Relaxed structures from a DFT study of Nb on Zr's site next to interstitial F in ZrO2 (P21/c)

They can include metastable forms, forms that only their symmetry keeps from distorting, and reference structures, such as a clean host or a free molecule. Many lattices were held, and may come from another functional. Learned potentials proposed many of the starting structures, and made any amorphous part.

A supercell with the defect (1 F, 1 Nb, 96 O and 47 Zr atoms, charge -1, net moment 1 μB), relaxed in HSE06:
145
Lattice="-4.2917 -10.4497 -5.2508 4.2917 -10.4497 5.2508 -11.1685 5.2249 5.2802" pbc="T T T"
Zr -3.245 -10.283 -3.72
O -4.852 -9.148 -2.753
O -4.557 -11.795 -2.476
O -4.486 -6.588 -2.497
O -2.608 -14.751 -1.845
O -7.764 -9.528 -1.836
O -2.481 -9.543 -1.848
O -2.612 -4.323 -1.828
Zr -6.071 -10.668 -1.517
Zr -6.056 -5.466 -1.518
Zr -3.787 -13.261 -1.103
Zr -9.005 -8.05 -1.071
Zr -3.796 -8.072 -1.106
O -12.293 -7.22 -0.982
O -2.102 -17.385 -0.781
O -7.264 -12.157 -0.772
O -7.258 -6.94 -0.771
O -2.105 -6.941 -0.79
O -2.148 -12.082 -0.591
O -0.229 -19.642 -0.147
O -5.359 -14.391 -0.129
O -0.236 -14.391 -0.126
O -10.523 -9.218 -0.095
O -5.367 -9.176 -0.131
O -0.258 -9.194 -0.108
O -5.364 -3.965 -0.107
O -0.242 -3.97 -0.132
O -10.462 -3.908 -0.123
O -4.908 -6.509 0.125
O -4.931 -11.711 0.152
O -10.037 -6.53 0.164
F -12.286 -5.413 0.5
O -3.034 -13.983 0.801
O -8.186 -8.753 0.804
O -3.038 -8.758 0.786
O -8.174 -3.528 0.812
O -3.035 -3.511 0.806
O -13.486 -3.333 0.903
Zr -1.307 -18.091 1.108
Zr -6.49 -12.837 1.122
Zr -11.739 -7.554 1.106
Zr -6.496 -7.617 1.105
Zr -1.331 -7.631 1.108
Zr -11.658 -2.394 1.131
Zr -6.487 -2.398 1.123
Zr -1.324 -2.378 1.114
Zr -1.342 -12.835 1.16
Zr -4.244 -15.456 1.546
Zr 0.914 -15.444 1.522
Zr -9.416 -10.213 1.542
Zr -4.243 -10.233 1.549
Zr 0.9 -10.231 1.526
Zr -9.42 -4.996 1.54
Zr -4.234 -5.009 1.538
Zr 0.9 -5.005 1.511
Zr -4.251 0.233 1.549
O -7.677 -0.9 1.837
O -2.555 -0.901 1.84
O -2.527 -16.599 1.852
O -2.56 -11.369 1.925
O -7.695 -11.347 1.854
O -7.701 -6.137 1.857
O -2.533 -6.135 1.85
O -13.135 -6.571 2.284
O -5.806 -14.33 2.513
O -0.644 -14.347 2.526
O -10.971 -9.06 2.509
O -5.804 -9.108 2.509
O -0.66 -9.111 2.523
O -10.974 -3.876 2.521
O -5.8 -3.89 2.52
O -0.647 -3.884 2.496
O -5.827 1.344 2.53
O -5.368 -17.008 2.782
O -10.525 -11.774 2.78
O -5.362 -11.787 2.771
O -0.2 -11.795 2.771
O -5.356 -6.569 2.759
O -0.201 -6.571 2.764
O -10.595 -6.513 2.796
O -10.527 -1.36 2.768
O -5.36 -1.345 2.776
O -8.668 -14.764 3.444
O -3.455 -14.77 3.421
O -8.648 -9.55 3.439
O 1.674 -9.552 3.415
O -3.476 -9.536 3.448
O -8.634 -4.333 3.427
O -3.47 -4.326 3.429
O -8.7 0.773 3.441
Zr -6.935 -10.671 3.741
Zr -6.929 -5.449 3.734
Zr -1.761 -5.445 3.742
Zr -6.986 -15.903 3.809
Zr -12.086 -10.658 3.755
Zr -1.769 -10.667 3.767
Nb -12.133 -5.522 3.803
Zr -12.075 -0.225 3.754
Zr -6.94 -0.237 3.756
Zr -9.822 2.349 4.126
Zr -9.852 -13.258 4.183
Zr -4.662 -13.286 4.158
Zr 0.489 -13.289 4.174
Zr -4.676 -8.051 4.173
Zr 0.484 -8.061 4.169
Zr -9.851 -8.046 4.166
Zr -9.863 -2.872 4.165
Zr -4.676 -2.834 4.17
O -8.117 -12.177 4.473
O -2.959 -12.157 4.5
O 2.206 -12.16 4.473
O -8.127 -6.939 4.474
O -2.968 -6.928 4.49
O -8.127 -1.752 4.475
O -6.246 -9.173 5.134
O -6.244 -3.961 5.141
O -1.085 -9.169 5.159
O -10.959 -11.694 5.4
O -5.796 -11.711 5.391
O -0.625 -11.718 5.396
O -10.924 -6.513 5.402
O -5.795 -6.49 5.389
O -0.637 -6.491 5.398
O -10.945 -1.286 5.407
O -5.801 -1.289 5.404
O -10.888 3.939 5.41
O 1.265 -8.745 6.047
O -9.064 1.667 6.01
O -9.075 -8.725 6.06
O -3.927 -8.715 6.088
O -9.08 -3.528 6.06
O -3.913 -3.502 6.057
Zr -7.36 -7.611 6.364
Zr -2.216 -7.591 6.401
Zr -7.373 -2.394 6.368
Zr -5.108 -10.249 6.782
Zr -5.114 -4.992 6.791
O -8.528 -11.299 7.098
O -8.555 -6.125 7.112
O -3.395 -6.073 7.097
O -8.563 -0.904 7.116
O -6.679 -9.105 7.759
O -6.688 -3.873 7.764
O -6.219 -6.566 8.016
Zr -7.774 -5.444 9.006
